Simulation summary

Calculations on the band of the Ru-C stretch of CH bonded to two C and Ru (mixed with the skeletal bend at CH bonded to two C and Ru; one mode per cell) at the reacting site before the step C5H5* → C5H4* + H* (earlier: Cp is adsorbed alone) on clean Ru(0001) surface (slab model with a cell area of 1.0 nm²) with DFT-PBEsol yield a mean internuclear distance r of the bonds taking part in the stretch of 2.143 Å.